crystal  symmetry  system  functional  remark  formation energy [eV]
Ba2Au3Sn4As  P-4m2, No. 115  V_Sn[0] (site 2 of 3), 30-atom cell, from the pure elements  DFT-HSE06  doubtful: it includes the strain energy of another functional's geometry  1.02
half-Heusler TiPdGe  -  V_Pd[0], 48-atom cell, from the pure elements  WC  doubtful: it includes the strain energy of another functional's geometry  2.35
LaRuGe  P4/nmm, No. 129  H_i[0], 24-atom cell, from the pure elements  PET-MAD-S 1.6 (machine-learned potential)  -  -0.65
In3As2Sb  P-3m1, No. 164  Sb_As[0], 24-atom cell, from the pure elements  DFT-r2SCAN  doubtful: it includes the strain energy of another functional's geometry  0.51
TaW6Al  P4/mmm, No. 123  V_Ta[0], 32-atom cell, from the pure elements  DFT-r2SCAN  -  4.04
ordered In0.5Al0.5P0.5As0.5  R3m, No. 160  Al_As[0] (next to 3 Al and 1 In), 32-atom cell, from the pure elements  rSCAN  doubtful: it includes the strain energy of another functional's geometry  3.38
cadmium sulphide  R3m, No. 160  V_S[0] (site 2 of 4), 32-atom cell, Cd-rich  optB86b-vdW  doubtful: it includes the strain energy of another functional's geometry  1.37
Ca2RuPt3Si4  P-4m2, No. 115  Ca_Si[0] (site 2 of 3), 40-atom cell, from the pure elements  DFT-PBEsol  -  0.91
Zr4RhGa  I422  neutral Rh-on-Zr antisite, 24-atom cell, from the pure elements  DFT-PBEsol  -  -0.08
LaAg5  F-43m, No. 216  V_La[0], 24-atom cell, La-rich  r2SCAN+SOC  -  3.07
ZrMoS2Te2  P3m1, No. 156  V_S[0] (next to 3 Zr), 24-atom cell, from the pure elements  r2SCAN+rVV10  -  3.54
Ba3Sr3As4P2  P-62m, No. 189  Cu_i[0], 36-atom cell, from the pure elements  SCAN+rVV10  doubtful: it includes the strain energy of another functional's geometry  1.75